First-principles data

Compound & Space group & Theory & Remark & E_mix (ref. InGaP2 and InGaSb2, both R3m) [meV atom⁻¹] \\
\hline
In2Ga2Sb3P & #160 & DFT-PBE & doubtful: the cell and its end members may not have kept one structure & 77.39 \\